DFT results

Calculations on Cd on Ga's site next to O on P's site in zinc-blende GaP (F-43m) (charge -2, atom: Cd with 1 O at 2.32 Å, 3 P at 2.57 to 2.72 Å and 1 Ga at 2.79 Å, part of the defect) with HSE06 ΔSCF on r2SCAN geometries (remark: such values missed their lab check, which had only other elements; one k-point can split like atoms by about 0.3 eV) yield a Cd 3d core-level binding energy shift relative to substitutional Cd on the Ga site in charge state -1 of -0.42 eV.